First-principles data

Crystal  Theory  Final-state energy relative to the initial state of the hop [eV]  E_m [eV]
C diffusing via the O-Si⁴⁺-O path in amorphous SiO₂ at a strain of +0.2% (model A, site 100, Si-O-Si bond angles of 144° and 140°)  PET-MAD (a learned potential)  -0.215  2.44
Si⁰ → Si²⁺ → O hop of S in Si(001)/SiO₂ interface model B (entry 30, d_Si-Si = 2.37 Å, θ_Si-O-Si = 143°, strain ε = +1.0%)  HSE06 (CP2K, on relaxed structures, mesh: 1)  2.47  3.66
Si(+1)–O–Si(+4) diffusion step for H at crossing 16 (140° Si–O–Si angle) of the model D Si(110)–SiO₂ boundary  r2SCAN (CP2K, on a learned potential's structure)  0.139  1.03
elementary silicon diffusion step via Si(4+)-O-Si(4+) in amorphous SiO₂ structure B with +8.0% applied strain (crossing 27, 137° Si-O-Si angle)  PET-MAD (a learned potential)  0.0694  1.30
Pd hopping along Si⁰-Ge(for Si³⁺)-CH2(for O) at a Si(111)/SiO2 interface, model A (entry 45: Si-Si 2.36 Å, Si-O-Si 141°)  PET-MAD (a learned potential)  0.905  1.13
C diffusion via CH₂–Si⁴⁺–CH₂ (CH₂ on O sites) around site 25 in Si(110)/SiO₂ interface model D (∠Si–O–Si = 141° and 127°) at a strain of -2.0%  PET-MAD (a learned potential)  2.94  4.04
B hopping along O-Si⁴⁺-O at a thick rough Si(001)/SiO2 interface, model C (around 34: Si-O-Si 150° and 149°)  HSE06 (VASP, on relaxed structures)  -0.726  1.98
Si⁰–Si²⁺–CH₂ hop of a single oxygen atom, with CH₂ in place of a bridging oxygen, at the model A Si(001)–SiO₂ boundary (no. 12, Si–Si = 2.33 Å, Si–O–Si = 138°)  PET-MAD (a learned potential)  1.22  3.15
O jump along Si(0)-Si(+1)-O (entry 21, Si-Si distance 2.38 Å, Si-O-Si angle 127°) in model E of the Si(111)-SiO₂ interface with a strain of -1.5% and a net charge of +1  HSE06 (VASP, on a learned potential's structure)  5.28  5.28
Ga hopping along Si³⁺-Si³⁺-O at a Si(001)/SiO2 interface, model B (entry 1: Si-Si 2.26 Å, Si-O-Si 123°)  PET-MAD (a learned potential)  1.91  1.92
Si hopping along Si³⁺-O-C(for Si⁴⁺) at a Si(110)/SiO2 interface, model A (across 12: Si-O-Si 141°)  PET-MAD (a learned potential)  -2.03  0.567
Se hop along Si(0)-Si(+1)-X (X = PH in place of O, Si(111)/SiO₂ interface, model E, entry #21, r(Si-Si) = 2.38 Å, θ(Si-O-Si) = 127°)  HSE  0.409  2.18